DFT results

| Compound | Space group | Method | Volume per atom [Å³ per atom] |
|---|---|---|---|
| La2Pd4Pt3 intermetallic | Fmmm | r2SCAN meta-GGA | 18.9 |